Simulation summary

Task: estimate the r²SCAN+rVV10 result for a shorted metal/Al₀.₆₇Sc₀.₃₃N/metal structure ((0001)-oriented wurtzite film, Ti(0001) electrodes) (8 cation planes thick, ordered alloy with zigzag chains of the rarer cation, hcp Ti strained to fit the film, single domain, planes counted from the interface that the polarization points away from) (remark: not checked against measurements; an electrode reconstructed; an interface reacted).
Answer: density of states at the Fermi level in cation plane 7 0.033 per eV per cation and density of states at the Fermi level in cation plane 8 0.12 per eV per cation

Q: What does DFT-PBEsol give for the band of the symmetric Si-H stretch of SiH3 bonded to Ge (2 modes per cell) at the reacting site after the step Si2H6(g) → SiH3* + SiH3* (at neighbouring atoms of two dimers in one row (bare Ge and bare Ge)) on (001) face of silicon (2×1 structure, rest of the surface covered with H) (2.4 nm² cell) (remark: not checked against measurements; the product may have lower forms)?
A: The infrared intensity (per cell, field normal to the surface) is 34 km/mol.

Q: What does HSE06-D3(BJ)//r²SCAN+rVV10 give for the reaction N-H* + HfCl4 → N-HfCl3* + HCl (first ligand exchange) on aminated monoclinic HfO2(001), with 3.8 bridging NH2 and 3.8 bridging OH per nm² (1.06 nm² cell) (remark: not checked against measurements; other bonds change too)?
A: The reaction energy (from the separated reactants to the separated products) is -0.47 eV, the reaction energy (from the separated reactants to the adsorbed products, before desorption) is -0.84 eV and the desorption energy of the gaseous product is 0.37 eV.

Task: estimate the rev-vdW-DF2 result for the reaction Ru(PF3)* → Ru* + PF3* on Ru(0001) precovered with 5.9 CO per nm² (1.02 nm² cell) (remark: this method missed its lab check on clean surfaces' barriers).
Answer: activation barrier from the adsorbed reactant 0.31 eV and reverse activation barrier from the separately adsorbed products 0.36 eV